Simulation summary

HSE gives In₃Pt₂ [No. 12] an electronic DOS in a window of about ±0.4 eV centered on the Fermi energy of 0.195 states/eV per atom.